Crystal  Symmetry  Case  Functional  Remark  Result
bilayer of MoSiGeN4 (N-Si-N-Mo-N-Ge-N from the bottom) in AbBcBbA CbBaBbC stacking  -  sites lettered from the bottom, anions in capitals  HSE06 on r2SCAN+rVV10 geometries  not checked against measurements  theoretical E$_g$ 1.37 eV
Si(100)-(2×1), with one H on each dimer atom  -  surface Si atom (bonded to 2 H and 2 Si; 0.1 Å above the adsorbate-free surface's top heavy atom) beside adsorbed atomic H, coverage 0.85 per nm²  r2SCAN on r2SCAN+rVV10 geometries  a bond of the surface opens  atoms-in-molecules (AIM) charge on Si in the ground state 1.17 e; final-state partial charge on Si from Bader analysis, including the charge of the core hole 0.04 e
wurtzite AlN with Mg on 8.33% of the cation sites and Hf on 8.33% of the cation sites  -  (0001) film at -2% biaxial strain, one quasi-random Al40Mg4Hf4N48 cell, uniform polarization reversal through the layered hexagonal structure  HSE06 on r2SCAN+rVV10 geometries  not checked against measurements  transition-state energy for polarization switching, relative to the initial polar state 473.0 meV per formula unit
cubic GaAs  -  O–Sn defect pair (O$_{As}$–Sn$_{Ga}$), charge +1, spin 1/2, about C3v symmetry, nucleus: As with 4 Ga at 2.44 to 2.46 Å, 4.81 Å from the atom with the most spin, mean of 3 alike  HSE06 hybrid DFT  this charge is never the stable one; the isotropic part lacks core polarization; in a test radical the isotropic part was over 25% off the all-electron value  smallest-magnitude principal value of the ⁷⁵As hyperfine tensor -1.59 MHz; arsenic-75 hyperfine tensor eigenvalue with the middle absolute value -3.92 MHz; largest-magnitude principal value of the ⁷⁵As hyperfine tensor -4.59 MHz
short-circuited Mo(110)/Hf$_{0.5}$Zr$_{0.5}$O$_2$(001)/Mo(110) capacitor with a polar Pca2_1 film  -  8 cation planes thick, ordered alloy, bcc Mo strained to fit the film, abrupt single-domain model, polarization counted from cubic fluorite, with Ru in place of the metal of the electrode's first plane at its top interface  r2SCAN+rVV10  not checked against measurements; an electrode reconstructed; such voltages were far off in lab checks, mostly with the wrong sign  top-minus-bottom electron barrier asymmetry at D = 0, expressed as a voltage 0.59 V
hydrogen interstitial defect in a-In-Al-O, In/Al = 2/1  -  -  r2SCAN meta-GGA  a learned potential made the glass; not checked against measurements; in r2SCAN it would probably ionise first at some sites  standard deviation of the easiest single hop's barrier height over sites, for H hopping from metal to metal in charge state -1 0.35 eV
MgZnO$_2$ in space group Pmc2₁ doped to 1.3×10²¹ cm⁻³ with Sn on the Zn sublattice (6.25% of sites)  -  ordered alloy, periodic array of neutral dopants, at the undoped r2SCAN lattice, no spin-orbit coupling  HSE06 on r2SCAN geometries  not checked against measurements  CB group velocity divided by that of the pristine host, corrected for supercell folding and taken at the level one electron per impurity atom would reach 0.87; retained spectral weight (unfolded conduction band, at the level for 1 electron/dopant) 73 %; contribution of tin orbitals to the conduction band at the hypothetical Fermi surface for one electron per dopant 6.6 %; fraction of the conduction band on the replaced host atom prior to doping, at the filling level for one electron per dopant 1.9 %
Mg,Nb-codoped polar orthorhombic Hf$_{0.5}$Zr$_{0.5}$O$_2$ (Pca2₁) with 6.25% Mg and 12.5% Nb on the cation sites  -  stress-free, one quasi-random Hf13Zr13Nb4Mg2O64 cell, uniform polarization reversal with the polar and spacer layers swapping roles  HSE06 on r2SCAN+rVV10 geometries  -  theoretical E$_g$ (at the transition state) 4.17 eV
bare Ni(111)  -  ordered monolayer of the carboxylic acid C7H5F9O2 (R-COOH → RCOO* + ½ H2, R = 1H,1H,2H,2H-perfluorohexyl)  BEEF-vdW on rev-vdW-DF2 geometries  this kind of calculation missed its lab check  molecular areal density of lowest energy per molecule (candidates 2.4, 2.75 and 3.21) 3.21 molecules/nm²
beta-Si$_3$N$_4$  -  Ir-on-Si substitution (Ir$_{Si}$), charge +1, no free-carrier scattering, 1e20 defects/cm³  PBEsol (partly with r2SCAN force constants) + T-matrix and Boltzmann transport  the same calculation in r2SCAN missed its lab check on dopants that give free carriers; the defect's scattering is probably a little low; this method makes the pure crystal's conductivity far too high  mean phonon relaxation rate due to defect scattering at 2 THz 33 ns⁻¹; mean phonon relaxation rate due to defect scattering at 3 THz 480 ns⁻¹; mean phonon relaxation rate due to defect scattering at 4 THz 350 ns⁻¹; mean phonon relaxation rate due to defect scattering at 6 THz 150 ns⁻¹; mean phonon relaxation rate due to defect scattering at 8 THz 150 ns⁻¹; mean phonon relaxation rate due to defect scattering at 12 THz 140 ns⁻¹
(101) face of alpha-cristobalite SiO$_2$ carrying 4.9 hydroxyls per square nanometre as single silanols  -  surface O atom (bonded to Si, and to Ni of the adsorbate; 0.2 Å below the adsorbate-free surface's top heavy atom) beside the adsorbed product of the step O-Ni(acac)* + N2H4 → O-Ni(NHNH2)* + Hacac (earlier: Ni(acac)2 binds at O-H and loses acac as Hacac), coverage 0.61 per nm²  PBEsol ΔSCF on r2SCAN+rVV10 geometries  its lab check passed, but had no case like this; the product may have lower forms  O 1s binding energy (referenced to the vacuum level of the adsorbate-free surface, calibrated to one measured line) 535.84 eV; O 1s binding energy shift relative to the substrate peak -2.10 eV
amorphous In-Zn oxide (In:Zn = 5:1)  -  O atom (bonded to 4 In; 3.02 Å from the defect) at an O vacancy (charge 0; the missing O was bonded to 2 In and 1 Zn; nearest metals In at 1.2 Å, In at 2.1 Å, Zn at 2.2 Å, Zn at 3.1 Å and In at 3.4 Å)  LAK on r2SCAN geometries  such values missed their lab check; a learned potential made the glass  NQCC C_Q for ¹⁷O 1.59 MHz
a shorted capacitor of polar (Pca21) Hf0.5Zr0.5O2 (111) between Pt(111) electrodes  -  6 cation planes thick, ordered alloy, fcc Pt strained to fit the film, abrupt single-domain model, polarization counted from cubic fluorite, with 1/2 O added and 1/2 H added for each outermost cation at its top interface, polarized toward the top interface, planes counted from the interface that the polarization points away from  r2SCAN+rVV10  not checked against measurements; an electrode reconstructed  layer-resolved out-of-plane cation–anion polar shift (cation layer 1) 0.14 Å; layer-resolved out-of-plane cation–anion polar shift (cation layer 2) 0.19 Å; layer-resolved out-of-plane cation–anion polar shift (cation layer 3) 0.19 Å; layer-resolved out-of-plane cation–anion polar shift (cation layer 4) 0.19 Å; layer-resolved out-of-plane cation–anion polar shift (cation layer 5) 0.19 Å; layer-resolved out-of-plane cation–anion polar shift (cation layer 6) 0.24 Å
reaction Sc(Me-amd)Cp2* → Sc(CH3NC(CH3)NCH2)Cp2* + H* on Al/Sc-terminated Al3Sc(111) precovered with 3.4 C2H5 per nm²  -  2.03 nm² cell, Me-amd: N,N'-dimethylacetamidinate  RPBE//rev-vdW-DF2  it binds differently on the clean surface  change in apparent activation energy relative to the clean surface, both measured from the gas phase 0.83 eV
Ta$_3$N$_5$ glass  -  reaction Ta-N + NH3 → Ta-NH2 + H-N of one molecule with one Ta-N bond, at one 2.06 Å bond picked as typical, with the attacked Ta bonded to 5 N, and the leaving N to 4 Ta at angles of 100°, 112° and 134° to the bond, with the molecule beside it, before it reacts  r2SCAN+rVV10  a learned potential made the glass; other bonds change too  net Bader charge of the tantalum atom under attack 2.55 e; q$_{Bader}$(leaving N) -1.61 e; Bader charge on the N atom of the molecule -1.31 e; AIM charge on the hydrogen atom being transferred 0.46 e
SiHI$_2$ adsorbed on Si-terminated Mo$_3$Si(110) precovered with 4.4 Cl per nm²  -  1.35 nm² cell  RPBE//rev-vdW-DF2  the same calculation in rev-vdW-DF2 missed its lab check on clean surfaces; the layer rearranges into a higher form than its reference, and a lower one may exist  formation energy referenced to gas-phase HI, SiH$_4$ and H$_2$ -2.00 eV
Ti3SiC2  P63/mmc  Rh migration by the vacancy mechanism, on Si's site, paired with a vacancy of Si  PBEsol on r2SCAN geometries  not checked against measurements; a lower path may be missing; activation energies built on it missed their lab check  in-plane migration barrier, (001) plane 0.80 eV; E$_{saddle}$,max (solute hops) − E$_{min}$ (solute–vacancy pair) 0.23 eV
N1 Ta1  No. 187  freestanding 0.72-nm-thick (0001)-oriented thin film, 5 atomic layers, both faces Ta-terminated, with 6.7 F atoms/nm² adsorbed in an ordered layer on the top face, 300 K, current along [1-100]  PBEsol + non-self-consistent spin-orbit coupling on rescaled r2SCAN geometries  not checked against measurements; functionals differ widely on its moments  ballistic conductance per unit width at E − E$_F$ = -0.2 eV 5.40 G₀/nm; ballistic conductance per unit width at E − E$_F$ = -0.1 eV 4.93 G₀/nm; ballistic conductance per unit width at E − E$_F$ = +0.1 eV 3.68 G₀/nm; ballistic conductance per unit width at E − E$_F$ = +0.2 eV 2.93 G₀/nm
amorphous In-Ga-Zn-O (In:Ga:Zn = 5:1:3)  -  In atom (bonded to 5 O; 3.66 Å from the defect) at an O vacancy holding one H (charge +1; as H on metal; the missing O was bonded to 2 In and 2 Zn; nearest metals In at 1.9 Å, Zn at 2.0 Å, Zn at 2.4 Å, In at 2.6 Å and Ga at 3.5 Å)  HSE06 on r2SCAN geometries  such values missed their lab check, which had only other elements; a learned potential made the glass  quadrupole coupling constant C_Q of ¹¹⁵In -287 MHz
(2×2) phase of fcc-site O on Ir(111) at 1/4 ML coverage  -  C atom (in C3CoNO4; bonded to O, and to O and Ir of the surface) of reacted Co(CO)3(NO) (split into C2CoNO3 (on Ir) and CO (on Ir and O)), coverage 0.98 per nm²  PBEsol ΔSCF on r2SCAN+rVV10 geometries  its lab check passed, but had no case like this; other products may be lower  E$_B$(C 1s) (E$_F$ = 0, calibrated to one experimental line) 286.61 eV
CHOH(ads) → COH(ads) + H(ads) on clean Si-terminated ZrSi$_2$(021), axes c < a < b  -  -  r2SCAN+rVV10//rev-vdW-DF2  the same calculation in rev-vdW-DF2 missed its lab check  forward barrier E$_a$,fwd, referenced to the adsorbed reactant 1.09 eV
ScSi(010) slab containing one Sc_Si antisite defect 2.1 Å from its Sc-terminated surface  -  axes c < a < b, Sc relaxes off the site  rev-vdW-DF2  a host atom moved far off its site  height h of Sc above the top atoms of the bare surface -1.45 Å; Sc displacement from the ideal lattice site 0.89 Å; shortest d(Sc–Si) 2.67 Å; Sc-to-nearest-Sc distance 2.82 Å; QTAIM charge of Sc 0.45 e; largest host-lattice atomic displacement u$_{max}$ 1.48 Å
the reaction Ti(N(CH3)2)3(Cp)* → Ti(N(CH3)2)3* + (Cp)* on Si-terminated C54-TiSi2(111) precovered with 8.8 Si per nm²  -  1.82 nm² cell  rev-vdW-DF2  this method missed its lab check on clean surfaces' barriers; the search may have missed a lower arrangement of the layer  forward barrier E$_a$,fwd, referenced to the adsorbed reactant 1.34 eV; apparent activation energy relative to the gas-phase reactant -0.14 eV; change in apparent activation energy relative to the clean surface, both measured from the gas phase -0.07 eV
H on O's site in a stack of amorphous HfO$_2$ between TiN(001) electrodes  -  1.8 Å from the electrode's outer plane at interface 1, at a site bonded to 2 Hf + 1 Ti, 8.6×10¹³ per cm²  LAK  one site in one model; not checked against measurements  E$_{form}$ (E$_F$ = electrode Fermi level, μ referenced to molecular H$_2$ and O$_2$) 5.19 eV